Computed values

| Crystal | Space group | System | Functional | Remark | Result |
|---|---|---|---|---|---|
| *AlHF2 → *AlF2 + *H on the Al/Co-terminated CoAl(110) facet | - | - | rev-vdW-DF2 | this method missed its lab check | activation energy from the adsorbed reactant 0.02 eV; apparent activation energy relative to the gas-phase reactant -2.64 eV |
| a-InGaZnO (In:Ga:Zn = 1:1:2) | - | O atom (bonded to 1 In and 3 Zn at 1.91 to 2.13 Å), melt-quench model no. 5, without defects | r2SCAN with semicore states | such values missed their lab check; a learned potential made the glass | ¹⁷O quadrupole coupling constant (C_Q) -2.26 MHz |
| TiN | No. 225 | Fe interstitial defect | optB86b-vdW on r2SCAN geometries | not checked against measurements | solution energy of Fe relative to bulk Fe 6.31 eV |
| HfSi2 | Cmcm | off-center O on Si's site, the 4c Si site whose nearest neighbor is Si at 2.39 Å | RPBE | not checked against measurements | formation energy relative to the most stable O site in the extreme Hf-rich limit, where a native defect has zero formation energy 0.00 eV; formation energy relative to the most stable O site in the extreme Si-rich limit, where a native defect has zero formation energy 0.45 eV; defect formation energy relative to the lowest-energy O site, with chemical potentials halfway between their extremes 0.00 eV |
| elementary step SiF4* → SiF3* + F* on Si-terminated MoSi2(10-11) (hexagonal phase) | - | - | harmonic transition-state theory on optB88-vdW//rev-vdW-DF2 | the same calculation in rev-vdW-DF2 missed its lab check on barriers | log10(k1/s⁻¹), forward step, T = 200 °C 1.6; log10(k1/s⁻¹), forward step, T = 300 °C 3.4; log10(k1/s⁻¹), forward step, T = 400 °C 4.6; log10 of the site-normalized backward rate constant in s⁻¹ at unit coverages, 300 °C 1.8; base-10 logarithm of the reactive sticking coefficient at 300 °C -9.2 |
| Si(100)-(2×1):H, one H per surface dimer atom | - | reaction Si-H* + SiH(NMe2)3 → Si-SiH(NMe2)2* + HNMe2 (ligand exchange on a hydrogen-ended surface), cell cross-section 1.18 nm² parallel to the surface | RPBE//r2SCAN+rVV10 | not checked against measurements | energy of adsorption before reaction, with negative values for bound states 0.39 eV; net reaction energy including product desorption, from separated reactants to separated products 0.70 eV; energy of reaction from isolated reactants to adsorbed products, before any product desorbs 0.88 eV; energy needed to release the adsorbed product into the gas phase -0.18 eV |
| a-Ga-Zn-O (cation ratio Ga:Zn = 1:5) | - | O atom (bonded to 4 Zn; 3.47 Å from the defect) at an O vacancy (charge 0; the missing O was bonded to 1 Ga and 3 Zn; nearest metals Zn at 1.3 Å, Zn at 1.6 Å, Zn at 1.8 Å, Ga at 2.3 Å and Zn at 3.3 Å) | HSE06 on r2SCAN geometries | such values missed their lab check; a learned potential made the glass | ¹⁷O quadrupole coupling constant (C_Q) -3.99 MHz |
| oxidative addition reaction Pt(PF3)3 + H2 → PtH2(PF3)3 in the gas phase | - | - | r2SCAN-D4//ωB97X-D3(BJ) | the same calculation in ωB97M-V missed its lab check on activation energies; part of the path wasn't followed, so the barrier may be higher | ΔHTS (298 K, singlet, step 2 of 2, vs. separated reactants) 13.7 kJ mol⁻¹ |